Calculated properties

Formula & Case & Theory & Remark & top zone-centre optical mode [cm^-1] \\
\hline
BiSbSe2Te & 2D sheet & MACE-MPA-0 (machine-learned potential) & without LO-TO splitting & 195 \\